DFT results

formula	system	method	remark	result
HCO on Cp-precovered Ru(10-15) (1.8 Cp/nm²)	in-plane cell area 1.69 nm²	rev-vdW-DF2	this method missed its lab check on clean surfaces	E_form (ref. CH4(g), H2O(g), H2(g)) 0.71 eV
SiH2CH3 adsorbed on Si-terminated NbSi2(10-12) precovered with 16.3 F per nm²	1.53 nm² cell	optB88-vdW//rev-vdW-DF2	the same calculation in rev-vdW-DF2 missed its lab check on clean surfaces; the surface itself rearranges; the layer rearranges into a higher form than its reference, and a lower one may exist; the layer has a lower arrangement that the search missed; may include a further rebuilding of the surface	E_form (ref. CH4(g), SiH4(g), H2(g)) 0.57 eV; E_ads − E_ads(clean surface), positive if weaker 1.21 eV
SiH3 adsorbed on Si-terminated NiSi2(111) precovered with 13.0 Ni per nm²	1.15 nm² cell	optB88-vdW//rev-vdW-DF2	the same calculation in rev-vdW-DF2 missed its lab check on clean surfaces	formation energy (reference species: SiH4(g), H2(g)) -1.60 eV; E_ads − E_ads(clean surface), positive if weaker -0.93 eV
HCOO adsorbed on a (111) rhodium surface already carrying 1.9 ethylcyclopentadienyl ligands per square nanometer	in-plane cell area 1.57 nm²	RPBE//rev-vdW-DF2	the same calculation in rev-vdW-DF2 missed its lab check on clean surfaces	E_form (ref. H2O(g), CH4(g), H2(g)) 1.97 eV
Ti(N(CH3)2)2(HCl)N* on N/Ti-terminated TiN(100)	-	rev-vdW-DF2	this method missed its lab check; some starts fell apart, so it may be short-lived	formation energy w.r.t. Ti(s) + CH4(g) + NH3(g) + HCl(g) + H2(g) 0.39 eV
CH3CHOH* on (CH3)3CN-precovered Mo(110), 2.9 (CH3)3CN nm⁻²	in-plane cell area 1.75 nm²	RPBE//rev-vdW-DF2	the same calculation in rev-vdW-DF2 missed its lab check on clean surfaces	E_form (ref. CH4(g), H2O(g), H2(g)) 3.14 eV
oxygen interstitial close to the amorphous HfO2/amorphous Al2O3 interface	in a-Al2O3, 1.7 Å from interface 1, nearest neighbours 2 Al + 1 Hf (q = +2) and 3 Al (q = -2), E_F at the top of the a-HfO2 valence band, vs. O2 molecules	r²SCAN	one site in one model; its depth differs with its charge; not checked against measurements	formation energy (q = -1) 2.22 eV
interstitial H near the interface of Si3N4 on Si(111)	0.1 Å into the amorphous Si3N4 from interface 2, bonded to 1 N at charge +1, bonded to 1 Si at charge -1, Fermi level at the VBM of Si, against H2 molecules	HSE	one site in one model; not checked against measurements	formation energy (q = +1) 0.01 eV; formation energy (q = 0) 0.63 eV; formation energy (q = -1) 1.30 eV
V_Ga close to the coherent In0.5Ga0.5As/InP(001) heterointerface, In0.5Ga0.5As strained to InP	2.3 Å into the In0.5Ga0.5As from interface 1, at a site bonded to 4 As, Fermi level at the VBM of In0.5Ga0.5As, against α-Ga	HSE	one site in one model; the defect moves or rebonds away from this site; not converged with the cell's size; a hybrid's energy for a metal is a doubtful reference; not checked against measurements	formation energy (q = +1) 2.69 eV; formation energy (q = 0) 3.36 eV; formation energy (q = -1) 4.09 eV
oxygen interstitial close to the amorphous HfO2/amorphous In2O3 interface	z = 6.9 Å into a-In2O3 (z = 0 at interface 1), nearest bonded atoms 2 O at q = +2 and 4 In at q = -2, ε_F = ε_VBM of a-In2O3, μ set by molecular O2	r²SCAN	one site in one model; its depth differs with its charge; not checked against measurements	formation energy (q = +2) -0.48 eV; formation energy (q = +1) 0.06 eV; formation energy (q = -1) 2.13 eV; formation energy (q = -2) 2.77 eV
SiH2I adsorbed on the silicon-terminated (112) face of tetragonal WSi2 already covered with 12.9 oxygen atoms per square nanometer	in-plane cell area 1.24 nm²	optB88-vdW//rev-vdW-DF2	the same calculation in rev-vdW-DF2 missed its lab check on clean surfaces; the surface itself rearranges; may include a further rebuilding of the surface	E_form (ref. SiH4(g), HI(g), H2(g)) -1.36 eV
oxygen vacancy near the a-ZrO2/a-Al2O3 interface	0.6 Å from interface 1 on the amorphous ZrO2 side, bonded to 3 Zr atoms, E_F at the valence-band top of amorphous ZrO2, relative to molecular O2	r²SCAN	one site in one model; not checked against measurements	formation energy (q = 0) 5.92 eV